PBE gives Pd2KO3 (R-3m) a density of 4.82 g/cm³, an energy above competing phases of -73 meV/atom and a cohesive energy of 3.75 eV/atom.
r²SCAN predicts that AlNi2Lu2 (Immm) has a density of 9.39 g/cm³, an energy above competing phases of -14 meV/atom, a cohesive energy of 4.89 eV/atom and a states at Fermi level of 0.53 per eV per atom.
r²SCAN gives CoFe7 (Im-3m) a density of 8.09 g/cm³, an energy above competing phases of 8 meV/atom, a cohesive energy of 4.73 eV/atom and a states at Fermi level of 0.74 per eV per atom.
PBEsol gives Pb2AgTlF6 (P3m1) a density of 8.01 g/cm³.
r2SCAN+rVV10 gives Ca2Li6N (P4/mmm) a density of 1.14 g/cm³, an energy above competing phases of 78 meV/atom, a cohesive energy of 2.34 eV/atom and a states at Fermi level of 0.47 per eV per atom.
r²SCAN predicts that BaLi2KTe4 (I4mm) has a density of 4.61 g/cm³, an energy above competing phases of 11 meV/atom, a cohesive energy of 3.13 eV/atom and a states at Fermi level of 0.16 per eV per atom.
r²SCAN gives NaYMgF6 (P3) a density of 4.13 g/cm³, an energy above competing phases of 65 meV/atom and a cohesive energy of 5.24 eV/atom.
r2SCAN+rVV10 predicts that AsTeI (C2/m) has a density of 5.71 g/cm³ and a cohesive energy of 2.46 eV/atom.